Calculated properties

Sc4SbS3 in P6_3/mmc, As_Sb, 1 of 6 replaced / r2SCAN+rVV10 / density of states within about 0.4 eV of the Fermi level: 0.453 states/eV per atom
bcc Cr, (311) face, 11.5 Å thick film / LDA (remark: doubtful: it includes the strain energy of another functional's geometry) / surface energy: 4.03 J/m² [observed: Cr (bcc, Im-3m): mean surface energy = 2.2 J/m²]
B19 TiAu in Pmma, (100) face, 9.2 Å thick film / HSE12s (remark: doubtful: the cells may be in different spin or electronic states, so their differences needn't come from the stated change) / density of states within about 0.2 eV of the Fermi level: 0.591 states/eV per atom / spin polarisation near the Fermi level: 15.09 % / largest spin moment on one atom: 1.652 μB
BaSrTa2O7 in Immm, N_O (site 4 of 5), 1 of 28 replaced / r2SCAN / lattice constant a: 4.009 Å / lattice constant b: 7.847 Å / lattice constant c: 20.25 Å / mean distance from the doped site to its 2 nearest neighbours: 2.039 Å / change in volume per atom: 0.290 %
KAsF6 in R-3m, (11-20) face, 11.2 Å thick film / r2SCAN+D3(BJ)-ATM / ionization potential: 10.00 eV
LiZrPdIn in F-43m, Cd substituting for In, 1 in 8 / r2SCAN / lattice constant a: 6.512 Å / mean distance from the doped site to its 8 nearest neighbours: 2.818 Å / change in volume per atom: 0.121 %
As2Se5 in Fdd2, Sb substituting for Se (next to 1 As and 1 Se), 1 in 20 / HSE06 / calculated gap between filled and empty levels: 1.057 eV
Sr2CoPtO6, (100) thin film, film thickness ~8 Å / HSE06 / calculated band gap: 0.00 eV
SrLaAgIn, (110) film, about 8 Å thick, with Al for the outermost In / HSE06 / density of states within about 0.2 eV of the Fermi level: 0.615 states/eV per atom
NbSn2 in I4/mmm, (100) face, 9.1 Å thick film / r2SCAN / work function: 4.39 eV
MgGa2Se2Te2 in P1, Al substituting for Mg, 1 in 5 / HSE06 (remark: doubtful: it includes the strain energy of another functional's geometry) / substitution energy: 2.21 eV
Sr8RhAu2 in C2/m, Pt_Au, 1 of 6 replaced / r2SCAN+SOC (remark: doubtful: it includes the strain energy of another functional's geometry) / substitution energy: -0.19 eV
Mo3VS5Se3 in P3m1 / r2SCAN+D3(BJ) / lattice constant a: 3.219 Å / lattice constant c: 25.02 Å
A15 Ti3Ir, Ta_Ti, 1 of 24 replaced / r2SCAN+rVV10 / substitution energy: 0.06 eV
CaMgAuIn, (110) thin film, ≈12-Å-thick layer with the outermost In substituted by Al, indices in the ordered crystal's lattice basis / HSE06 / density of states within about 0.2 eV of the Fermi level: 0.413 states/eV per atom
Re4CrSi3 in I4/mcm / r2SCAN / lattice constant a: 9.407 Å / lattice constant c: 4.737 Å / density: 13.96 g/cm³ / mean distance to the nearest neighbour: 2.448 Å / mean distance from Cr to its 6 nearest neighbours: 2.458 Å